Simulation summary

r²SCAN+rVV10 gives GaN(10-10) carrying 6.1 × 10¹⁴ HCl cm⁻² on a termination of one OH per top Ga and one H per top N (periodic surface cell, 0.99 nm² in area) (remark: a rebuilt layer, which a real surface needn't reach; from a provisional projection) a mean ICOHP per Cl–Ga bond, added Cl with 1 Ga neighbours of -6.69 eV and an average Cl–Ga ICOBI of added Cl atoms coordinated to 1 Ga of 0.84.